According to PET-OMat-S+D3(BJ) (machine-learned potential), a sheet of Bi5SbTe9 in Cm (1 layer) has a heat of formation of -0.13 eV/atom.
At the LDA level, Al3YN4 in I4/mmm shows a heat of formation of -1.43 eV/atom.